Computed values

| crystal | system | method | remark | oxygen-17 quadrupolar coupling C_Q [MHz] |
|---|---|---|---|---|
| reduced-density amorphous InGaZnO₄ (ρ = 4.75 g cm⁻³) | O atom (bonded to 2 In and 1 Ga; 2.90 Å from the defect) at an O vacancy holding one H (charge -1; as H on metal; the missing O was bonded to 2 In and 1 Ga; nearest metals Ga at 1.8 Å, In at 2.2 Å, Zn at 2.7 Å, Ga at 3.0 Å and In at 3.2 Å) | LAK on r2SCAN geometries | such values missed their lab check; a learned potential made the glass; it may ionize in a larger cell; metals trap two of the electrons, and in HSE06 such forms are almost never as stable as charge +1; the sign means little, as η is near 1 | 4.31 |